First-principles data

crystal  symmetry  case  method  site-averaged isomer shift δIS (rel. to Ir metal) [mm/s]
NdIr2Ge2  P4/nmm  193Ir Mössbauer spectrum  r2SCAN  0.12
Nd2Ir3Ge5  Ibam  193Ir Mössbauer spectrum  r2SCAN  -0.07